First-principles data

r2SCAN run on L21 MgNi₂Sb finished: shear modulus μ = 47 GPa, elastic modulus = 125 GPa